When the V(N)-P(N) associate in GaN (charge 0, spin 1/2, about Cs symmetry, nucleus: Ga with 3 N at 1.94 to 1.99 Å, with the most spin, mean of 2 alike) is calculated with r2SCAN on HSE06 geometries (remark: the isotropic part lacks core polarization; in a test radical the isotropic part was over 25% off the all-electron value), the isotropic ⁶⁹Ga hyperfine coupling a is 768 MHz and the axial ⁶⁹Ga hyperfine coupling b (A∥ = a + 2b) is 36.3 MHz.